Computed values

formula	symmetry	system	functional	remark	result
CsRb	P4/mmm	+2% biaxial strain in the (100) plane	r²SCAN	-	near-Fermi-level density of states (DOS, window half-width ≈ 0.2 eV) 0.890 states/eV per atom; mean Fermi speed 5.104 10⁵ m/s
monoclinic HfTiGe₂	P2₁/m	-	GGA-PBE	doubtful	near-Fermi-level density of states (DOS, window half-width ≈ 0.2 eV) 0.295 states/eV per atom